Within rev-vdW-DF2, SiH(CH3)3* on Cl-precovered Ir(111), 7.8 Cl nm⁻² (surface cell area 1.03 nm²) (remark: the search may have missed a lower arrangement of the layer) is found to have an intra-adsorbate C–Si bond length of 1.88 Å and an intra-adsorbate Si–H bond length of 1.50 Å.